{"formula": "tetragonal V5W4Ru", "sg": "P4/mmm", "xc": "SevenNet-0 (machine-learned potential)", "energy of formation [eV per atom]": -0.24}
{"formula": "anti-B-sesquioxide-type magnesium nitride", "xc": "PET-OMAD-S (machine-learned potential)", "energy of formation [eV per atom]": -0.76, "measured": "Mg3N2 (cubic, Ia-3): formation enthalpy -461 kJ/mol"}
{"formula": "monoclinic Ga4Al3InAs6Sb2", "sg": "Cm", "xc": "PET-MAD-S 1.6 (machine-learned potential)", "energy of formation [eV per atom]": -0.40}
{"formula": "orthorhombic Ta2Ti3C5", "sg": "Immm", "xc": "PET-OMat-S (machine-learned potential)", "energy of formation [eV per atom]": -0.85}
{"formula": "monoclinic InAlGa3P3As2", "sg": "Cm", "xc": "HSE06", "energy of formation [eV per atom]": -0.48}
{"formula": "hexagonal Pt3In", "sg": "P6_3/mmc", "xc": "PBEsol", "energy of formation [eV per atom]": -0.32}
{"formula": "rhombohedral FeCo4", "sg": "R-3m", "xc": "SevenNet-l3i5 (machine-learned potential)", "energy of formation [eV per atom]": 0.00}
{"formula": "HfNb2WC4", "sg": "Cm", "xc": "vdW-DF-cx", "energy of formation [eV per atom]": -0.61}
{"formula": "hexagonal Sc3O", "sg": "P6_322", "xc": "SevenNet-0 (machine-learned potential)", "energy of formation [eV per atom]": -1.50}
{"formula": "tetragonal V4CoNi4", "sg": "I4/mmm", "xc": "r2SCAN", "energy of formation [eV per atom]": -0.09}
{"formula": "orthorhombic CoNiSnSb", "sg": "Pmma", "xc": "r2SCAN", "energy of formation [eV per atom]": -0.10}
{"formula": "Ti2TaGe2", "sg": "P4/mbm", "xc": "HSE06", "remark": "doubtful: it includes the strain energy of another functional's geometry", "energy of formation [eV per atom]": -0.69}
{"formula": "orthorhombic KTlHgSnTe4", "sg": "I222", "xc": "SCAN", "remark": "doubtful: it includes the strain energy of another functional's geometry", "energy of formation [eV per atom]": -0.44}
{"formula": "monoclinic ScBi3S6", "sg": "P2_1/m", "xc": "optPBE-vdW", "remark": "doubtful: it includes the strain energy of another functional's geometry", "energy of formation [eV per atom]": -0.81}
{"formula": "hexagonal Zr3PtPd2Al3", "sg": "P-62m", "xc": "r2SCAN", "energy of formation [eV per atom]": -0.91}
{"formula": "tetragonal RhPt2Ni2Al5", "sg": "P4/mmm", "xc": "r2SCAN", "energy of formation [eV per atom]": -0.89}
{"formula": "tetragonal RhCo", "sg": "I4_1/amd", "xc": "HSE06", "remark": "doubtful: it includes the strain energy of another functional's geometry", "energy of formation [eV per atom]": -0.15}
{"formula": "trigonal KMgSbCl6", "sg": "P312", "xc": "PBEsol", "energy of formation [eV per atom]": -1.52}
{"formula": "tetragonal Ti5RuFe4", "sg": "P4/mmm", "xc": "MACE-MPA-0 (machine-learned potential)", "energy of formation [eV per atom]": -0.47}
{"formula": "YGa3Cu4O8", "sg": "C2/m", "xc": "SOGGA11", "remark": "doubtful: it includes the strain energy of another functional's geometry", "energy of formation [eV per atom]": -1.16}
{"formula": "monoclinic digallium pentatelluride", "sg": "C2/m", "xc": "LDA", "energy of formation [eV per atom]": -0.20}
{"formula": "YSc2Al", "sg": "P4mm", "xc": "BEEF-vdW", "remark": "doubtful: it includes the strain energy of another functional's geometry", "energy of formation [eV per atom]": -0.19}
{"formula": "monoclinic Sr2Bi2O2S3", "sg": "C2/m", "xc": "r2SCAN", "energy of formation [eV per atom]": -1.73}
{"formula": "Y3Zn2Ga", "sg": "P4/mmm", "xc": "r2SCAN", "energy of formation [eV per atom]": -0.50}